Computed values

| compound | symmetry | system | functional | remark | formation enthalpy [eV per atom] |
|---|---|---|---|---|---|
| Ni-Pd-Au-In compound Ni$_{2}$Pd$_{2}$Au$_{3}$In$_{2}$ | P-1 | ordered, space group P-1, 57% unlike pairs | DFT-HSE06 | doubtful: it includes the strain energy of another functional's geometry | -0.26 |
| TaNbN$_{2}$ (tantalum niobium nitride) | Pm | ordered, space group Pm, 33% unlike pairs | DFT-r2SCAN | - | -1.38 |
| Ru-Ni-Ga compound Ru$_{2}$NiGa$_{2}$ | I4mm | - | DFT-r2SCAN | - | -0.17 |
| Cu-Zr compound CuZr | R-3m | - | DFT-PBEsol | - | 0.18 |
| CoNi$_{3}$S$_{4}$ (cobalt nickel sulfide) | P-43m | - | DFT-PBEsol | - | -0.42 |
| B$_{4}$P$_{2}$AsSb | P3m1 | - | DFT-PBEsol | - | -0.02 |
| La-Zn-Al compound LaZnAl | P6$_{3}$mc | - | DFT-HSE06 | doubtful: it includes the strain energy of another functional's geometry | -0.50 |
| Fe$_{7}$Sn$_{7}$F$_{34}$ (iron tin fluoride) | C2/m | - | DFT (LDA) | not the ground state; doubtful: it includes the strain energy of another functional's geometry | -2.27 |
| NbZn2Al | P4/mmm | - | DFT-PBEsol | - | -0.29 |
| Rb$_{2}$CsYF$_{6}$ (rubidium cesium yttrium fluoride) | Fm-3m | - | DFT-HSE06 | - | -3.38 |
| Sr$_{3}$PbCu$_{2}$O$_{6}$ (strontium lead copper oxide) | P-1 | ordered, space group P-1, 39% unlike pairs | DFT-PBEsol | - | -1.84 |
| AlGa$_{3}$Se$_{2}$S$_{2}$ | P3m1 | - | r2SCAN+D3(BJ) | - | -0.80 |
| Sb$_{7}$O$_{5}$F$_{11}$ | C2 | - | DFT-PBEsol | - | -2.02 |
| C12H8AgN5O3 | No. 5 | - | r2SCAN+D3(BJ)-ATM | - | -0.01 |
| TaP2 | P6/mmm | - | DFT-HSE06 | doubtful: it includes the strain energy of another functional's geometry | 0.30 |
| Cs2Mg2Zn6As3P3 | C2 | C2 order with 67% unlike pairs | DFT-r2SCAN | - | -0.52 |